Calculations on Si4GeSn3 in R3m (-2% biaxial strain in the (0001) plane) with DFT-r2SCAN yield a lowest optical phonon at the zone centre (negative if imaginary) of 35.40 cm⁻¹.

With DFT-HSE06, we obtain for Mg2Er in Fd-3m (remark: doubtful) a lowest optical phonon at the zone centre (negative if imaginary) of 71.08 cm⁻¹.

Calculations on full-Heusler TaFe2Al in Fm-3m (+1.6% biaxial strain in the (110) plane) with DFT-r2SCAN yield a lowest optical phonon at the zone centre (negative if imaginary) of 208.4 cm⁻¹, a mean lattice thermal conductivity at 300 K of 27.28 W/(m K) and a mean lattice thermal conductivity at 300 K with a single isotope of each element of 27.69 W/(m K).

With EAM (force field), we obtain for Ti2TaAl3 in #10 (remark: doubtful: it relaxed to a cell whose proportions differ from the given one's by over 8%) a lowest optical phonon at the zone centre (negative if imaginary) of -58.14 cm⁻¹.

With DFT-PBEsol, we obtain for Ti6IrBi in #200 a lowest optical phonon at the zone centre (negative if imaginary) of 95.76 cm⁻¹.

With HSE06+D3(BJ), we obtain for ZrTa3Si4Te4 in #107 (under biaxial strain of +2.4% in the (001) plane) a lowest optical phonon at the zone centre (negative if imaginary) of 78.06 cm⁻¹.

Calculations on CuPt-ordered In0.5Al0.5P in #160 (under biaxial strain of -3% in the (0001) plane) with GFN1-xTB (tight binding) yield a lowest optical phonon at the zone centre (negative if imaginary) of 45.89 cm⁻¹.

Calculations on Ag2ZnSiS4 in #82 (+1.6% strain along the [110] axis, no transverse cell relaxation) with DFT-PBEsol yield a lowest optical phonon at the zone centre (negative if imaginary) of 33.00 cm⁻¹.

Calculations on ZrGe in Cmcm (on the lattice of ZrSi) with PET-OMAD-S (machine-learned potential) yield a lowest optical phonon at the zone centre (negative if imaginary) of 114.3 cm⁻¹.

Calculations on GaCl2I in #2 (under an applied pressure of 2 GPa) with r²SCAN+D3(BJ) yield a lowest optical phonon at the zone centre (negative if imaginary) of 40.86 cm⁻¹.

With EAM (force field), we obtain for TaPt in #129 (remark: doubtful: it relaxed to a cell whose proportions differ from the given one's by over 8%) a lowest optical phonon at the zone centre (negative if imaginary) of 91.36 cm⁻¹.

With DFT (LDA), we obtain for YZrB4 in #191 a lowest optical phonon at the zone centre (negative if imaginary) of 199.7 cm⁻¹.